sodium cadmium bromide (Na2CdBr4) (space group Cmmm) by DFT (r2SCAN) => computed widest gap near the Fermi level 3.789 eV, computed gap between filled and empty levels 3.789 eV
sodium orthothioborate (space group C2/c) by HLE16 => computed widest gap near the Fermi level 3.455 eV, computed gap between filled and empty levels 3.455 eV
tin germanide (SnGe11) (space group P31m) by hybrid DFT (HSE06) => computed widest gap near the Fermi level 0.369 eV, computed gap between filled and empty levels 0.369 eV
magnesium boron nitride (space group P4/mmm) by HISS => computed widest gap near the Fermi level 2.034 eV, computed gap between filled and empty levels 2.034 eV
beryllium copper iodide (BeCu2I4) (space group I-42m), neutral beryllium vacancy (V_Be), 35-atom cell by hybrid DFT (HSE06) => computed widest gap near the Fermi level 3.222 eV, largest spin moment on one atom 0.177 μB
Rb2ScAgF6 (space group R-3), Mn substituting for Sc, 1 in 4 by r2SCANh (remark: doubtful) => computed widest gap near the Fermi level 1.916 eV
SnGe2Si5 (space group Pmm2) by mTASK => computed widest gap near the Fermi level 0.973 eV, computed gap between filled and empty levels 0.973 eV
beryllium arsenide (BeAs2) (space group C2/c), arsenic-site antimony (Sb_As) (site 2 of 5), 1 in 16 by HSE12s => computed widest gap near the Fermi level 0.936 eV, computed gap between filled and empty levels 0.936 eV
KHClI (space group Pm), potassium-site sodium (Na_K), 1 in 8 by DD-PBE0 => computed widest gap near the Fermi level 6.770 eV, computed gap between filled and empty levels 6.770 eV
HgCd5S4Te2 (space group P1) by LC-ωPBE => computed widest gap near the Fermi level 5.627 eV, computed gap between filled and empty levels 5.627 eV
Zn2STe (space group P3m1), neutral tellurium vacancy (V_Te) (site 3 of 4), 48-atom cell by PBE0-1/3 => computed widest gap near the Fermi level 2.362 eV, computed gap between filled and empty levels 2.362 eV [measured: undoped ZnS0.5Te0.5 (alloy): band gap = 2.36 eV]
cadmium indate (space group I41/amd), cadmium-site yttrium (Y_Cd), 1 in 4 by hybrid DFT (HSE06) => computed widest gap near the Fermi level 2.378 eV, computed gap between filled and empty levels 0.000 eV
In2Ag2STe3 (space group C2), sulfur-site oxygen (O_S), 1 in 4 by hybrid DFT (HSE06) => computed widest gap near the Fermi level 0.873 eV, computed gap between filled and empty levels 0.873 eV
Zn2Cd2S3Se (space group Fmm2), zinc-site copper (Cu_Zn), 25% Cu by r2SCAN+rVV10 => computed widest gap near the Fermi level 1.436 eV, computed gap between filled and empty levels 0.000 eV
Cs2NiP2S6 (space group P21/c), Ba substituting for Cs, 1 in 8 by hybrid DFT (HSE06) (remark: doubtful) => computed widest gap near the Fermi level 1.729 eV
CaNi4O8 (space group R-3m) by N12-SX (remark: doubtful) => computed widest gap near the Fermi level 1.289 eV
cobalt vanadium oxide (CoVO4) (space group Cmcm) by GW (G0W0@HSE06) => computed widest gap near the Fermi level 3.465 eV, computed gap between filled and empty levels 3.465 eV
RbGaHf2O6 (space group P4/mmm), neutral Ga-on-Hf antisite, 30-atom cell by HSEsol => computed widest gap near the Fermi level 2.302 eV, computed gap between filled and empty levels 0.319 eV, net spin moment of the cell 1 μB, largest spin moment on one atom 0.358 μB
lanthanum silver tin sulfide (La3AgSnS7) (space group P63) by DD-PBE0 => computed widest gap near the Fermi level 3.013 eV, computed gap between filled and empty levels 3.013 eV
strontium gadolinium oxide (Sr3Gd4O9) (space group R3), neutral oxygen vacancy (V_O) (site 1 of 3), 32-atom cell by hybrid DFT (HSE06) => computed widest gap near the Fermi level 2.755 eV, computed gap between filled and empty levels 0.894 eV, net spin moment of the cell 56 μB, largest spin moment on one atom 6.934 μB
bismuth tantalum oxide (Bi3TaO7) (space group C2221), tantalum-site tungsten (W_Ta), 1 in 4 by DFT-PBEsol => computed widest gap near the Fermi level 1.895 eV, computed gap between filled and empty levels 0.000 eV
yttrium orthoaluminate perovskite, yttrium-site barium (Ba_Y), 1 in 8 by HISS => computed widest gap near the Fermi level 6.725 eV, computed gap between filled and empty levels 0.361 eV, net spin moment of the cell 1 μB, largest spin moment on one atom 0.340 μB
chromyl fluoride (space group P21/c), chromium-site niobium (Nb_Cr), 1 in 8 by rVV10 (remark: doubtful: this method may have relaxed the cell to another structure than the given one) => computed widest gap near the Fermi level 1.201 eV, computed gap between filled and empty levels 1.201 eV
CaP2N4 (space group Cc) by hybrid DFT (HSE06) => computed widest gap near the Fermi level 5.018 eV, computed gap between filled and empty levels 5.018 eV
mercuric telluride (space group P3221) by r2SCAN+SOC => computed widest gap near the Fermi level 0.984 eV, computed gap between filled and empty levels 0.984 eV [measured: HgTe (F-43m): band gap = 0.0 eV (300 K)]
Sc3In2GaN6 (space group P-3m1), O substituting for N (next to 3 Ga and 3 In), 1 in 18 by r2SCAN+D3(BJ) => computed widest gap near the Fermi level 1.040 eV, computed gap between filled and empty levels 0.000 eV
PtTiS2Se2 (space group Pm), neutral selenium-on-platinum antisite defect (Se_Pt), 24-atom cell by DD-RSH-CAM => computed widest gap near the Fermi level 1.092 eV, computed gap between filled and empty levels 1.092 eV
calcium strontium orthosilicate (space group P21/m), silicon-site aluminum (Al_Si), 1 in 4 by GW (G0W0@r2SCAN) => computed widest gap near the Fermi level 4.151 eV, computed gap between filled and empty levels 2.355 eV
K2NaFeO3 (space group Cmme), F substituting for O (next to 1 Fe), 1 in 12 by DFT (r2SCAN) => computed widest gap near the Fermi level 1.772 eV, computed gap between filled and empty levels 1.772 eV
PbCs2GeBr6 (space group Fm-3m), bromine-site selenium (Se_Br), 4.17% Se by hybrid DFT (HSE06) => computed widest gap near the Fermi level 1.479 eV, computed gap between filled and empty levels 0.000 eV
Ba4As2ClI (space group P2/m), S substituting for Cl, 1 in 4 by HSE12s => computed widest gap near the Fermi level 1.039 eV, computed gap between filled and empty levels 0.528 eV, net spin moment of the cell 1 μB, largest spin moment on one atom 0.509 μB
HfZrO4 (space group I41/amd), neutral Zr-on-Hf antisite, 24-atom cell by evGW@r2SCAN => computed widest gap near the Fermi level 5.358 eV, computed gap between filled and empty levels 5.358 eV